Calculated properties

According to r2SCAN, LaO(OH) (space group P21/m) has a D$_{calc}$ of 5.31 g/cm^3, a decomposition energy ΔE$_d$ (compound minus competing phases) of -27 meV/atom and an atomisation energy per atom of 5.76 eV/atom. In experiments on LaO(OH) (P21/m), the density is 5360 kg/m³ (monoclinic).
According to r2SCAN, K2BeICl3 (space group P21) has a D$_{calc}$ of 2.44 g/cm^3, a decomposition energy ΔE$_d$ (compound minus competing phases) of 26 meV/atom and an atomisation energy per atom of 3.36 eV/atom.